Simulation summary

crystal; space group; system; method; result
Cd2PCl; R3m, No. 160; V_Cl^{0} center, 28 atoms per supercell; r2SCAN+D4; "calculated largest gap near EF 0.531 eV; calculated gap between the highest occupied and lowest unoccupied levels 0.000 eV"
CoThSi3; I4mm, No. 107; -; r2SCAN meta-GGA; volume per atom 16.3 Å3/atom
arsenopyrite-type RuSbTe; P21/c; (001) surface, 9.1 Å film; r2SCAN meta-GGA; E_vac − EF 4.68 eV
PbZnSc2; P4/mmm, No. 123; (110) facet, 9.8 Å thick; DFT-LDA; calculated band gap 0.00 eV